Calculated properties

Calculations on PdCu<sub>3</sub>Au (Cm, No. 8) (4 GPa) with PBEsol yield a D(E) averaged from about 0.2 eV below to about 0.2 eV above E<sub>F</sub> of 0.322 states/eV per atom.

Calculations on TiMo<sub>5</sub> (Cmmm, No. 65) (with the lattice vectors of HfMo<sub>5</sub>) with PBEsol yield a D(E) averaged from about 0.2 eV below to about 0.2 eV above E<sub>F</sub> of 0.488 states/eV per atom, an isotropic shear modulus μ (Hill approximation) of 96.26 GPa, a VRH Young's modulus of 250.0 GPa, a ν<sub>VRH</sub> of 0.299, a polycrystalline longitudinal sound velocity of 6.058 km s⁻¹ and a speed of sound (shear waves, polycrystal) of 3.246 km s⁻¹.